* CuCd2InS4 (I-42m, tetragonal): HSE calculated smallest direct gap 1.484 eV
* (111)-oriented Ra2Sn surface (Fm-3m, cubic), 9.8 Å thick layer: HSEsol calculated smallest direct gap 0.783 eV
* GaAl2B2N5 (Imm2, orthorhombic): GW (G0W0@r2SCAN) calculated smallest direct gap 4.144 eV
* ZrICl (C2/m, monoclinic), 2D slab, 2 layers thick: HISS calculated smallest direct gap 1.348 eV
* Zn5STe4 (Imm2): r²SCAN calculated smallest direct gap 1.485 eV
* (001)-oriented NaCl-type potassium bromide surface, 16.4 Å thick layer: GW (G0W0@r2SCAN) (remark: doubtful) calculated smallest direct gap 7.415 eV [measured: bulk KBr (NaCl structure, Fm-3m): band gap = 7.5 eV (approximate value)]
* Cs3BAs2 (C2/c), (110) surface, 20.2 Å film: LDA calculated smallest direct gap 1.088 eV
* (100)-oriented Rb5Au3O2 surface (Pbam, orthorhombic), 14.6 Å thick layer: HISS calculated smallest direct gap 2.159 eV
* CaCu2GeSe4 (I-42m, tetragonal): HSE calculated smallest direct gap 1.828 eV
* (100)-oriented Cs3AuGe4 surface (Pmmn, orthorhombic), 10.7 Å thick layer: HISS calculated smallest direct gap 0.628 eV
* (110)-oriented chalcopyrite BeGeAs2 surface, 11.4 Å thick layer: TASK calculated smallest direct gap 1.564 eV
* FrKI2 (R-3m, rhombohedral): HISS calculated smallest direct gap 4.925 eV, hole mass (harmonic mean over directions) 1.202 m_e